DFT results

crystal	space group	method	result
CaMg2Cu	No. 63	DFT-r2SCAN	average net Bader charge per Ca atom 1.29 e; average net Bader charge per Mg atom 0.84 e; average net Bader charge per Cu atom -2.96 e
Sr3Ga4Sn4	No. 71	DFT-r2SCAN	imaginary dielectric function ε2 (interband only) at 3 eV 16; imaginary dielectric function ε2 (interband only) at 5 eV 5.8